Computed values

| Crystal | Symmetry | Theory | Result |
|---|---|---|---|
| KNO₃-IV | - | r2SCAN | max. phonon frequency 1476 cm-1; highest LO phonon frequency at Γ 1476 cm-1; mean phonon frequency 479 cm-1; Debye temperature from the first moment of the phonon density of states 919 K; largest phonon band gap 518 cm-1; phonon zero-point energy E_ZP 89.1 meV/atom |
| CsTbZnSe₃ (cesium terbium zinc selenide) | Cmcm | r2SCAN and r2SCAN+rVV10 | high-frequency dielectric constant 5.09; lattice contribution to the permittivity ε_latt 5.47; refractive index 2.26; n_max − n_min 0.314; below-gap reflectance 0.149; α_el 24.5 Å³ per formula unit |